formula & symmetry & theory & result \\
\hline
K2RhGaH6 & Fm-3m & a calculation of effective masses (r2SCAN on HSE06's structure, without spin-orbit coupling) & abs(Ev↑ − Ev↓) 0.00 eV; direction-averaged effective mass of electrons or holes, whichever is heavier (r2SCAN) 0.30 m0 \\
BiAlTeO6 & P6322 & a calculation of effective masses (r2SCAN on HSE06's structure, without spin-orbit coupling) & abs(Ev↑ − Ev↓) 0.00 eV \\
Ba4Hf3PoO12 & R-3 & a calculation of effective masses (r2SCAN on HSE06's structure, without spin-orbit coupling) & abs(Ev↑ − Ev↓) 0.00 eV \\
Li5Al3Si2P2 & P-4m2 & a calculation of effective masses (r2SCAN on HSE06's structure, without spin-orbit coupling) & abs(Ev↑ − Ev↓) 0.00 eV; direction-averaged effective mass of electrons or holes, whichever is heavier (r2SCAN) 0.37 m0 \\
NaInSeS & R3m & a calculation of effective masses (r2SCAN on HSE06's structure, without spin-orbit coupling) & abs(Ev↑ − Ev↓) 0.00 eV \\
ZnAl2O4 spinel & - & a calculation of effective masses (r2SCAN on HSE06's structure, without spin-orbit coupling) & abs(Ev↑ − Ev↓) 0.00 eV \\
PtGeS3 & Pmma & a calculation of effective masses (r2SCAN on HSE06+D3's structure, without spin-orbit coupling) & abs(Ev↑ − Ev↓) 0.00 eV \\
CuAlGe2As4 & I-4 & a calculation of effective masses (r2SCAN on HSE06's structure, without spin-orbit coupling) & abs(Ev↑ − Ev↓) 0.00 eV; direction-averaged effective mass of electrons or holes, whichever is heavier (r2SCAN) 0.36 m0 \\
Mg6SbAsN2 & P4/mmm & a calculation of effective masses (r2SCAN on HSE06's structure, without spin-orbit coupling) & abs(Ev↑ − Ev↓) 0.00 eV; direction-averaged effective mass of electrons or holes, whichever is heavier (r2SCAN) 0.31 m0 \\
K4NaAlS4 & I222 & a calculation of effective masses (r2SCAN on HSE06's structure, without spin-orbit coupling) & abs(Ev↑ − Ev↓) 0.00 eV \\
Ba2HfSnO6 & I4/mmm & a calculation of effective masses (r2SCAN on HSE06's structure, without spin-orbit coupling) & abs(Ev↑ − Ev↓) 0.00 eV \\
hexagonal LiCdBO3 & - & a calculation of effective masses (r2SCAN on HSE06's structure, without spin-orbit coupling) & abs(Ev↑ − Ev↓) 0.00 eV \\
Mg6SbPN2 & P4/mmm & a calculation of effective masses (r2SCAN on HSE06's structure, without spin-orbit coupling) & abs(Ev↑ − Ev↓) 0.00 eV; direction-averaged effective mass of electrons or holes, whichever is heavier (r2SCAN) 0.29 m0 \\
CsLaO2 & P6_3/mmc & a calculation of effective masses (r2SCAN on HSE06's structure, without spin-orbit coupling) & abs(Ev↑ − Ev↓) 0.00 eV \\
CuInSi2As4 & I-4 & a calculation of effective masses (r2SCAN on HSE06's structure, without spin-orbit coupling) & abs(Ev↑ − Ev↓) 0.00 eV; direction-averaged effective mass of electrons or holes, whichever is heavier (r2SCAN) 0.41 m0 \\
spinel CdAl2O4 & - & a calculation of effective masses (r2SCAN on HSE06's structure, without spin-orbit coupling) & abs(Ev↑ − Ev↓) 0.00 eV \\
BaZnO2 & P3_121 & a calculation of effective masses (r2SCAN on HSE06's structure, without spin-orbit coupling) & abs(Ev↑ − Ev↓) 0.00 eV \\
Sr3SnSeS3 & Cm & a calculation of effective masses (r2SCAN on HSE06's structure, without spin-orbit coupling) & abs(Ev↑ − Ev↓) 0.00 eV; direction-averaged effective mass of electrons or holes, whichever is heavier (r2SCAN) 0.24 m0 \\
double perovskite Sr2LuSbO6 & P2_1/c & a calculation of effective masses (r2SCAN on HSE06's structure, without spin-orbit coupling) & abs(Ev↑ − Ev↓) 0.00 eV \\
CsHgBO3 & P2_13 & a calculation of effective masses (r2SCAN on HSE06's structure, without spin-orbit coupling) & abs(Ev↑ − Ev↓) 0.00 eV \\
CaLuON & P4/mmm & a calculation of effective masses (r2SCAN on HSE06's structure, without spin-orbit coupling) & abs(Ev↑ − Ev↓) 0.00 eV; direction-averaged effective mass of electrons or holes, whichever is heavier (r2SCAN) 0.36 m0 \\
Mg2ZnAs2 & P3m1 & a calculation of effective masses (r2SCAN on HSE06's structure, without spin-orbit coupling) & abs(Ev↑ − Ev↓) 0.00 eV; direction-averaged effective mass of electrons or holes, whichever is heavier (r2SCAN) 0.38 m0 \\
LiGaSeS & Cc & a calculation of effective masses (r2SCAN on HSE06's structure, without spin-orbit coupling) & abs(Ev↑ − Ev↓) 0.00 eV \\
Ba2SeS & R-3m & a calculation of effective masses (r2SCAN on HSE06's structure, without spin-orbit coupling) & abs(Ev↑ − Ev↓) 0.00 eV \\